Calculated properties

Calculations on SrFeRhP2 [No. 119] with GGA-PBEsol yield a mean atomic volume of 17.0 Å³/atom.

With GGA-PBEsol, we obtain for RbBrF [No. 139] a mean atomic volume of 26.2 Å³/atom.